DFT results

Q: What does r2SCAN+rVV10 give for a shorted capacitor of tetragonal (P4mm) BaTiO3 (001) between V(001) electrodes (16 cation planes thick, ending in TiO2 below and BaO above, bcc V strained to fit the film, abrupt single-domain model, polarized away from the top interface, reached by spontaneous reversal from the opposite polarity, planes counted from the interface that the polarization points away from) (remark: not checked against measurements; the electrode is strained by up to 5.9%)?
A: The density of states at the Fermi level in cation plane 7 is 0.0035 per eV per cation, the density of states at the Fermi level in cation plane 8 is 0.23 per eV per cation, the density of states at the Fermi level in cation plane 9 is 0.0028 per eV per cation, the density of states at the Fermi level in cation plane 10 is 0.21 per eV per cation, the density of states at the Fermi level in cation plane 11 is 0.0027 per eV per cation and the density of states at the Fermi level in cation plane 12 is 0.22 per eV per cation.

Task: estimate the r2SCAN+rVV10 result for t-PbTiO₃(001) (space group P4mm) between Ni-terminated NiAl(001) electrodes in short circuit (single-domain PbO-terminated slab, 17 cation layers thick, CsCl-type NiAl constrained to the slab's in-plane lattice, abrupt contacts, polarization directed away from the contact where layer numbering starts) (remark: not checked against measurements).
Answer: density of states at the Fermi level in cation plane 7 2.7e-06 per eV per cation, density of states at the Fermi level in cation plane 8 2.1e-06 per eV per cation, density of states at the Fermi level in cation plane 9 2.4e-07 per eV per cation, density of states at the Fermi level in cation plane 10 2.1e-06 per eV per cation, density of states at the Fermi level in cation plane 11 1.2e-06 per eV per cation and density of states at the Fermi level in cation plane 12 3.5e-05 per eV per cation

Task: estimate the r2SCAN+rVV10 result for (0001)-oriented wurtzite Al₀.₆₇Sc₀.₃₃N between shorted (111)-oriented aluminum electrodes (8 cation planes thick, ordered alloy with zigzag chains of the rarer cation, fcc Al strained to fit the film, abrupt single-domain model, with 1 N added for each outermost cation at its top interface, polarized away from the top interface, planes counted from the interface that the polarization points away from) (remark: not checked against measurements; an electrode reconstructed).
Answer: density of states at the Fermi level in cation plane 7 0.0077 per eV per cation and density of states at the Fermi level in cation plane 8 0.046 per eV per cation

Task: estimate the r2SCAN+rVV10 result for a polar Pca2_1 HfO₂(001) slab between the W faces of two WN(0001) electrodes shorted together (8 cation monolayers, NiAs-structured WN epitaxially strained to the film, atomically sharp interfaces, single domain, P measured from cubic fluorite, layers counted from the interface P points away from) (remark: not checked against measurements; the electrode is strained by up to 6.7%).
Answer: density of states at the Fermi level in cation plane 7 0.0054 per eV per cation and density of states at the Fermi level in cation plane 8 0.13 per eV per cation

Task: estimate the r2SCAN+rVV10 result for a short-circuited CoAl(001)/Al₀.₆₇Sc₀.₃₃N(0001)/CoAl(001) capacitor with a wurtzite film and Co-terminated electrodes (8 cation planes thick, ordered alloy with zigzag chains of the rarer cation, CsCl-type CoAl strained to fit the film, abrupt single-domain model, planes counted from the interface that the polarization points away from) (remark: not checked against measurements).
Answer: density of states at the Fermi level in cation plane 7 0.0046 per eV per cation and density of states at the Fermi level in cation plane 8 0.020 per eV per cation

Q: What does r2SCAN+rVV10 give for a short-circuited thin-film capacitor of (001)-oriented P4mm PbZr₀.₅Ti₀.₅O₃ contacted by the VO₂ planes of two SrVO₃(001) electrodes (17 cation planes thick, ending in PbO, ordered alloy, cubic perovskite SrVO3 strained to fit the film, abrupt single-domain model, planes counted from the interface that the polarization points away from) (remark: not checked against measurements)?
A: The density of states at the Fermi level in cation plane 7 is 5.9e-07 per eV per cation, the density of states at the Fermi level in cation plane 8 is 2.2e-07 per eV per cation, the density of states at the Fermi level in cation plane 9 is 2.2e-07 per eV per cation, the density of states at the Fermi level in cation plane 10 is 3.4e-06 per eV per cation, the density of states at the Fermi level in cation plane 11 is 3e-06 per eV per cation and the density of states at the Fermi level in cation plane 12 is 6.9e-05 per eV per cation.

Q: What does r2SCAN+rVV10 give for a shorted FeCAP made of (001)-oriented Pca21 Hf₀.₅Zr₀.₅O₂ and Mo(110) electrodes (8 cation planes thick, ordered alloy, bcc Mo strained to fit the film, abrupt single-domain model, polarization counted from cubic fluorite, with 1/6 O added for each outermost cation at its top interface, polarized away from the top interface, planes counted from the interface that the polarization points away from) (remark: not checked against measurements)?
A: The density of states at the Fermi level in cation plane 7 is 0.0090 per eV per cation and the density of states at the Fermi level in cation plane 8 is 0.17 per eV per cation.

Task: estimate the r2SCAN+rVV10 result for a shorted capacitor of polar (Pca21) Hf0.5Zr0.5O2 (001) between W(110) electrodes (8 cation planes thick, ordered alloy, bcc W strained to fit the film, abrupt single-domain model, polarization counted from cubic fluorite, with 1/6 O removed for each outermost cation at its top interface, polarized away from the top interface, planes counted from the interface that the polarization points away from) (remark: not checked against measurements).
Answer: density of states at the Fermi level in cation plane 7 0.0083 per eV per cation and density of states at the Fermi level in cation plane 8 0.21 per eV per cation